{"formula": "L12 TaRh3", "sg": "Pm-3m", "xc": "PBE", "magnetic moment [Bohr magnetons per atom]": 0.00}
{"formula": "rutile-type cobaltous fluoride", "xc": "HSE06", "remark": "in its own antiferromagnetic order", "magnetic moment [Bohr magnetons per atom]": 0.00}